Computed values

r²SCAN run on ZrO2:Sb (Pca2₁, 6.25% cation-site substitution, 1.56% of O sites vacant for charge balance), fully relaxed (zero stress), one Zr30Sb2O63 SQS realization, single ferroelectric domain, Voigt axes 1 ∥ long lattice vector and 3 ∥ P counted from fluorite (remark: not checked against measurements) finished: d33 = -1.4 pm/V, d31 = -4.0 pm/V, d32 = -2.8 pm/V, d15 = -4.3 pm/V, d24 = 8.6 pm/V, d33,f of a substrate-clamped film along the c axis = -3.42 pm/V
CCSD(T)//ωB97X-D3(BJ) run on gas-phase electron-impact dissociative ionization SnCl2(C2H4) + e⁻ → C2H4⁺ + SnCl2 + 2e⁻ (remark: not checked against measurements) finished: 0 K thermochemical threshold energy = 10.77 eV